{"formula": "reaction Ru(Me-amd)2(CO)2* → Ru(Me-amd)(CO)2* + Me-amd* on Ru(0001) precovered with 10.1 H per nm²", "case": "1.59 nm² cell, Me-amd: N,N'-dimethylacetamidinate", "xc": "rev-vdW-DF2", "remark": "this method missed its lab check on clean surfaces' barriers; the search may have missed a lower arrangement of the layer; DFT didn't follow the whole path; the clean surface's value is doubtful", "energy of the transition state less that on the clean surface, both relative to the gas [eV]": 0.75}
{"formula": "bond-breaking step SiH4* → SiH3* + hydrogen adatom on molybdenum (110) with a preadsorbed (CH3)3CN density of 2.9 nm⁻²", "case": "cell cross-section 1.75 nm^2", "xc": "r²SCAN+rVV10//rev-vdW-DF2", "remark": "the same calculation in rev-vdW-DF2 missed its lab check on clean surfaces' barriers; the clean surface's cell may differ in width; the clean surface's value is doubtful", "energy of the transition state less that on the clean surface, both relative to the gas [eV]": 0.29}
{"formula": "reaction O2* → 2 O* on Ir(111) precovered with 1.9 (MeCp) per nm²", "case": "cell cross-section 1.61 nm^2", "xc": "optB88-vdW//rev-vdW-DF2", "remark": "the same calculation in rev-vdW-DF2 missed its lab check on clean surfaces' barriers; the clean surface's cell may differ in width", "energy of the transition state less that on the clean surface, both relative to the gas [eV]": -0.23}
{"formula": "dissociation of adsorbed H2O2 into 2 adsorbed OH on Rh(111) with 6.0 preadsorbed CH3C per nm²", "case": "cell cross-section 1.01 nm^2", "xc": "rev-vdW-DF2", "remark": "this method missed its lab check on clean surfaces' barriers; the clean surface's value is doubtful", "energy of the transition state less that on the clean surface, both relative to the gas [eV]": 0.02}